Relaxed structures from a DFT study of one impact of a neutral 35 eV Ar atom on Si0.5Ge0.5(100)-(2×1), with one Cl on each dimer atom; incident along the normal, aimed at a point 0.1 Å from the middle of the widest gap between the top atoms, on a line that passes 1.85 Å from Ge 1.2 Å below the top and 0.23 Å from Ge 2.5 Å below the top

They can include metastable forms, forms that only their symmetry keeps from distorting, and reference structures, such as a clean host or a free molecule. Many lattices were held, and may come from another functional. Learned potentials proposed many of the starting structures, and made any amorphous part.

A slab after an impact (16 Cl, 56 Ge, 32 H and 56 Si atoms), relaxed in r2SCAN with the first 64 atoms held:
160
Lattice="11.0667 11.0667 0 -11.0667 11.0667 0 0 0 25.2" pbc="T T F"
H -0.812 1.961 2.027
H 0.814 3.579 2.035
H -3.577 4.716 2.039
H 1.926 4.693 2.019
H -1.945 6.337 2.039
H 3.593 6.367 2
H -6.345 7.495 2.027
H -0.819 7.492 2.04
H 4.722 7.495 2.027
H -4.719 9.117 2.04
H 0.82 9.111 2.042
H 6.348 9.117 2.04
H -9.136 10.231 2.012
H -3.603 10.232 2.009
H 1.931 10.231 2.012
H 7.464 10.232 2.009
H -7.471 11.91 2.008
H -1.937 11.904 2.006
H 3.596 11.91 2.008
H 9.13 11.904 2.006
H -6.362 12.985 2.013
H -0.812 13.028 2.027
H 4.704 12.985 2.013
H 0.814 14.645 2.035
H -4.697 14.669 2.013
H 6.37 14.669 2.013
H -3.577 15.783 2.039
H 1.926 15.76 2.019
H -1.945 17.403 2.039
H 3.593 17.434 2
H -0.819 18.559 2.04
H 0.82 20.177 2.042
Si 0 2.767 2.954
Si -2.767 5.533 2.954
Ge 2.767 5.533 2.954
Si -5.533 8.3 2.954
Si 0 8.3 2.954
Si 5.533 8.3 2.954
Ge -8.3 11.067 2.954
Ge -2.767 11.067 2.954
Ge 2.767 11.067 2.954
Ge 8.3 11.067 2.954
Ge -5.533 13.833 2.954
Si 0 13.833 2.954
Ge 5.533 13.833 2.954
Si -2.767 16.6 2.954
Ge 2.767 16.6 2.954
Si 0 19.367 2.954
Si 1.383 1.383 4.337
Ge -1.383 4.15 4.337
Si 4.15 4.15 4.337
Si -4.15 6.917 4.337
Si 1.383 6.917 4.337
Si 6.917 6.917 4.337
Ge -6.917 9.683 4.337
Ge -1.383 9.683 4.337
Ge 4.15 9.683 4.337
Ge 9.683 9.683 4.337
Ge -4.15 12.45 4.337
Si 1.383 12.45 4.337
Ge 6.917 12.45 4.337
Ge -1.383 15.217 4.337
Si 4.15 15.217 4.337
Si 1.383 17.983 4.337
Ge 1.34 4.054 4.641
Ge -5.521 5.524 5.714
Si -2.805 8.304 5.676
Si 8.252 8.299 5.685
Si -5.484 11.016 5.707
Si 5.54 11.049 5.713
Ge -0.028 11.148 5.749
Si 2.724 13.876 5.663
Si 0.043 16.586 5.695
Ge 2.767 19.336 5.736
Ge 0.016 0.023 5.766
Ge -2.719 2.722 5.797
Ge 5.448 5.586 5.787
Ge 2.746 8.303 5.752
Si -8.183 13.747 5.8
Ge -2.778 13.843 5.794
Si 0.037 5.616 5.859
Si 1.385 9.76 7.022
Ge 4.124 12.47 6.98
Ge -1.428 17.947 6.986
Si -4.099 4.171 7.052
Ge -1.436 7.005 7.104
Si -9.652 9.679 7.064
Ge -6.819 12.335 7.141
Si -4.212 15.233 7.085
Si 1.363 15.198 7.112
Si -1.306 1.398 7.225
Ge -6.884 6.914 7.214
Ge 6.86 9.63 7.155
Ge -4.134 9.655 7.17
Si -1.377 12.495 7.213
Si 1.669 4.262 7.323
Ge 3.909 6.878 7.372
Si -2.752 5.512 8.39
Ge 0.108 8.351 8.407
Si -8.295 10.99 8.425
Si 2.776 11.08 8.36
Ge 5.569 13.852 8.357
Si -2.833 16.604 8.369
Ge -0.022 19.371 8.353
Ge -5.612 13.933 8.503
Si 0.143 2.76 8.56
Si -5.489 8.274 8.642
Ge 8.339 11.047 8.622
Ge -2.72 11.073 8.624
Si 0.02 13.852 8.556
Ge 2.734 16.56 8.581
Si 5.466 8.277 8.673
Ge 1.671 6.912 9.68
Ge -1.308 4.23 9.835
Si 1.448 12.399 9.801
Ge 3.902 4.24 9.918
Si -4.009 6.851 9.868
Si -6.938 9.704 9.871
Si -1.239 9.655 9.893
Si 4.099 9.811 9.857
Si -9.571 12.339 9.872
Ge -4.24 12.483 9.945
Ge 6.876 12.512 9.929
Ge 4.264 15.195 9.918
Ge -1.459 15.284 9.853
Si -4.158 17.872 9.862
Ge 1.28 18.015 9.912
Si -1.301 20.669 9.891
Si -0.241 6.045 10.966
Ge -3.224 3.358 11.124
Si -4.971 5.108 11.116
Ge -2.082 7.739 11.062
Ge -8.824 8.845 11.098
Ge 2.227 8.887 11.069
Si 0.51 10.66 11.071
Si -6.016 11.442 11.134
Si 5.044 11.55 11.109
Ge 3.297 13.283 11.078
Si -5.166 16.102 11.082
Si -0.547 17.086 11.118
Ge -2.295 18.824 11.072
Si 0.478 21.649 11.068
Ge -7.697 13.231 11.16
Ge -3.353 14.407 11.159
Cl 0.244 5.499 12.883
Cl -5.475 5.619 13.033
Cl 5.506 5.62 13.014
Cl -5.455 10.856 13.017
Cl 5.509 11.04 13.035
Cl 11.026 11.083 12.986
Cl -0.002 11.208 12.98
Cl -0.07 16.592 13.046
Cl -2.588 8.161 13.128
Cl 8.277 8.303 13.11
Cl 2.755 8.452 13.131
Cl 2.751 13.8 13.112
Cl -2.731 2.878 13.176
Cl -8.351 8.353 13.155
Cl -8.304 13.522 13.233
Cl -2.813 13.922 13.202
